compound & system & theory & remark & charge state of lowest formation energy over the whole Ge band gap [e] \\
\hline
near-interface H interstitial in HfO2/Ge(001) & depth 3.9 Å in Ge at interface 1 (top (001) Ge face against HfO2), bonded to 1 Ge in charge state +1 and to 1 Ge in charge state -1 & r2SCAN & one site in one model; shallow levels aren't counted; includes a wider rearrangement of the stack; its depth differs with its charge & 1 \\
O-vacancy defect near the interface between GeO2 and Ge(001) & 4.1 Å from interface 1 in a-GeO2, coordinated by 2 Ge & TASK & one site in one model; shallow levels aren't counted & 0.00 \\